Computed values

Q: What does RPBE-D3//r2SCAN+rVV10 give for SiH(NMe2)3 adsorbed on hydroxylated α-Al2O3(0001), with 15.3 bridging OH per nm² (not dissociated, surface concentration 0.73E14 cm-2) (remark: not checked against measurements)?
A: The adsorption energy (negative if bound) is -0.90 eV.

Q: What does ωB97M-V//r2SCAN+rVV10 give for pyridine adsorbed on amorphous SiO2 with 2.1 OSiMe3 and 2.1 OH per nm² (not dissociated, surface concentration 0.69E14 cm-2) (remark: not checked against measurements; distant slab atoms move, so it may depend on the cell's size; one small patch, and a learned potential made the glass; the surface is metastable, as it has a lower form)?
A: The adsorption energy (negative if bound) is -0.84 eV.

Task: estimate the RPBE//rev-vdW-DF2 result for HCHO adsorbed on Ni/Si-terminated NiSi(111) (remark: the same calculation in rev-vdW-DF2 missed its lab check).
Answer: adsorption energy (negative if bound) -1.61 eV and formation energy (against CH4(g), H2O(g) and H2(g)) 0.76 eV

Task: estimate the rev-vdW-DF2 result for HI adsorbed on Si-terminated CoSi2(111) precovered with 7.2 I per nm² (slab area 1.12 × 10⁻¹⁴ cm² per cell) (remark: this method missed its lab check on clean surfaces).
Answer: adsorption energy (negative if bound) -0.41 eV